Calculated properties

r2SCAN meta-GGA gives ZnPd$_3$Sr$_2$Si$_4$ (space group #21) a density of states within about 0.4 eV of the Fermi level of 0.384 states/eV per atom.

r2SCAN meta-GGA gives a neutral palladium vacancy ($\mathrm{V_{Pd}}$) in InPd$_2$Hf (space group #123) (supercell size: 32 atoms) a density of states within about 0.4 eV of the Fermi level of 0.471 states/eV per atom.

HISS predicts that a neutral phosphorus-on-gold antisite ($\mathrm{P_{Au}}$) in AuPd$_3$La$_2$P$_4$ (space group #115) (supercell size: 40 atoms) has a density of states within about 0.4 eV of the Fermi level of 0.257 states/eV per atom.

DFT (PBEsol) predicts that GaAl$_5$Pt$_8$Ca$_4$Si$_2$ (space group #35) (pair in the far arrangement) has a density of states within about 0.4 eV of the Fermi level of 0.457 states/eV per atom and an interaction energy of the pair (negative for attraction) of 0.003 eV.